First-principles data

Q: What does AM05 give for a (001) film of PtPd8Sn2 (film thickness ~12 Å, plane indexed on the ordered lattice, Ni replacing the outermost Pd atoms)?
A: The E_vac − EF is 4.17 eV.

Task: estimate the GGA-PBEsol result for In2TiF6 (C2/m, #12).
Answer: a-axis lattice constant 6.669 angstrom, lattice parameter b 7.508 angstrom, unit-cell parameter c 6.749 angstrom, density ρ 4.156 g/cm³, mean nearest-neighbour (NN) spacing 2.014 angstrom and lattice parameter β (conventional cell) 112.2 degrees

Q: What does WC give for the (100) surface of PbClI (P4/nmm) (14.2 Å film)?
A: The VBM depth below vacuum is 6.35 eV.

Task: estimate the r2SCAN+rVV10 result for a sheet of ordered GaTe0.5Se0.5 (C2/m, #12) (3-layer stack).
Answer: VBM depth below vacuum 5.24 eV

Q: What does r²SCAN give for a neutral missing strontium atom in BaSr2Ti3O9 (P4/mmm, #123) (calculated in a cell of 30 atoms) (remark: doubtful: the cell's symmetry or starting geometry may have kept it from a lower structure)?
A: The average outward displacement of the defect's nearest neighbors is 0.046 angstrom and the displacement d_max of the most displaced host atom is 0.102 angstrom.

Task: estimate the r²SCAN result for a neutral missing lanthanum atom in LaNiAl4Ge2 (R-3m, #166) (calculated in a cell of 32 atoms).
Answer: D(E) averaged from about 0.4 eV below to about 0.4 eV above EF 0.326 states/eV per atom

Q: What does r2SCAN+D3(BJ)-ATM give for a substitutional sulfur impurity at the arsenic site in ordered InAs0.5Sb0.5 (P4/nmm, #129) (site fraction 1/8)?
A: The D(E) averaged from about 0.4 eV below to about 0.4 eV above EF is 0.352 states/eV per atom.

Task: estimate the HSE result for NaAcTe2 (R-3m, #166).
Answer: calculated minimum direct energy gap 3.011 eV

Task: estimate the AM05 result for a substitutional hafnium impurity at the titanium site in L12 titanium trialuminide (site fraction 1/8) (remark: doubtful: it includes the strain energy of another functional's geometry).
Answer: substitutional energy 0.07 eV

Task: estimate the r²SCAN result for Ga6AlP5As2 (P1, #1).
Answer: calculated width of the largest electronic gap close to EF 1.705 eV and calculated highest occupied to lowest unoccupied eigenvalue gap 1.705 eV

Q: What does r²SCAN give for Sr3Pd6Sn3As2P (Fmm2, #42)?
A: The D(E) averaged from about 0.4 eV below to about 0.4 eV above EF is 0.432 states/eV per atom and the mixing energy relative to SrPd2SnP and SrPd2SnAs in the I4mm structure is -3.518 meV/atom.

Task: estimate the GGA-PBEsol result for In7GaAs8 (I-4m2).
Answer: a-axis lattice constant 8.557 angstrom and unit-cell parameter c 12.04 angstrom

Task: estimate the HSE result for As substituting for S (next to 4 Cd) in Cd4ZnS5 (I-4) (1 in 15) (remark: doubtful: it includes the strain energy of another functional's geometry).
Answer: substitutional energy 2.60 eV

Task: estimate the GGA-PBEsol result for Sr6Sb3O2 (I4/mmm, #139).
Answer: second-order elastic constant C33 77.51 GPa, second-order elastic constant C44 18.39 GPa, Poisson's ratio (Voigt–Reuss–Hill average) 0.289, polycrystalline longitudinal sound velocity 3.870 km s⁻¹, transverse elastic wave velocity in the polycrystal 2.109 km s⁻¹ and θD^el 227.4 K

Task: estimate the BEEF-vdW result for the (110) surface of Hf3ZrRh2 (P4/mmm) (4.6 Å film).
Answer: D(E) averaged from about 0.2 eV below to about 0.2 eV above EF 0.915 states/eV per atom

Task: estimate the GGA-PBEsol result for YNi2B2C (yttrium nickel borocarbide) (I4/mmm, #139).
Answer: atomic volume 10.6 Å³/atom

Q: What does BEEF-vdW give for the (0001) surface of Ni3Cu2Al (P-3m1) (12.3 Å film) (remark: doubtful: it includes the strain energy of another functional's geometry)?
A: The E_surf is 1.91 J m⁻².

Task: estimate the rev-vdW-DF2 result for a sheet of Pt3Sn2SeS9 (Cm) (1 layer) (remark: doubtful).
Answer: electron affinity (EA) 5.04 eV

Task: estimate the HSE result for a substitutional chromium impurity at the aluminum site in CsCl-type ruthenium aluminide (site fraction 1/16).
Answer: D(E) averaged from about 0.4 eV below to about 0.4 eV above EF 0.528 states/eV per atom

Task: estimate the r²SCAN result for TiPt3CuAg (Pm, #6).
Answer: atomic volume 14.9 Å³/atom

Q: What does GGA-PBEsol give for Mn substituting for Fe (site 1 of 3) in W2Fe3Al2 (R3m) (1 in 12)?
A: The a-axis lattice constant is 4.043 angstrom, the unit-cell parameter c is 19.60 angstrom, the ⟨d⟩ from the doped site to its 11 NNs is 2.570 angstrom and the relative variation of the volume per atom is 0.245 %.

Q: What does r²SCAN give for a substitutional ruthenium impurity at the copper site in tetragonal copper cadmium germanium selenide (25% Ru doping)?
A: The a-axis lattice constant is 5.786 angstrom, the unit-cell parameter c is 11.31 angstrom, the ⟨d⟩ from the doped site to its 4 NNs is 2.379 angstrom and the relative variation of the volume per atom is 2.518 %.

Task: estimate the PET-OMat-S (machine-learned potential) result for Na2CrO4 (disodium chromate) (I-42m, #121).
Answer: bulk modulus K 27 GPa

Task: estimate the GGA-PBEsol result for the (11-20) face of CuAlSe2 (copper aluminium diselenide) (R3m, #160) (film 9.9 angstroms in thickness).
Answer: calculated minimum direct energy gap 0.569 eV
In experiments on bulk CuAlSe2 (chalcopyrite, I-42d), the band gap is 2.67 eV.

Task: estimate the HSE result for the InNiO3(001) surface (Pnma, #62) (film 7.6 angstroms in thickness).
Answer: net magnetization 0.20 μB/atom

Task: estimate the vdW-DF-cx result for Li2BaAs2 (I4/mmm).
Answer: atomic volume 22.1 Å³/atom

Q: What does r²SCAN give for a (11-20) film of Zr4GeC2As (about 8 Å thick, with Hf for the outermost Zr)?
A: The calculated energy band gap is 0.00 eV.

Q: What does HSE give for Ag2ZnCl4 (I-4, #82)?
A: The calculated width of the largest electronic gap close to EF is 3.740 eV and the calculated highest occupied to lowest unoccupied eigenvalue gap is 3.740 eV.

Q: What does GGA-PBEsol give for Ti substituting for Zr (6-fold site) in Zr4C3P (P63/mmc) (1 in 24)?
A: The D(E) averaged from about 0.4 eV below to about 0.4 eV above EF is 0.241 states/eV per atom.

Q: What does mBEEF give for Hf4W2Al5Sn (C2, #5) (intermediate defect pair) (remark: doubtful: it includes the strain energy of another functional's geometry)?
A: The binding energy Eb of the defect pair (negative for attraction) is -0.064 eV.

Task: estimate the SevenNet-0 (machine-learned potential) result for a neutral missing oxygen atom (site 3 of 3) in La6CO5 (C2/m, #12) (36-atom supercell, referenced to the pure elements).
Answer: ΔEf 6.22 eV

Q: What does PET-MAD-S 1.6 (machine-learned potential) give for the CsI4(001) surface (P21/c, #14) (film 10.2 angstroms in thickness)?
A: The E_surf is 0.09 J m⁻².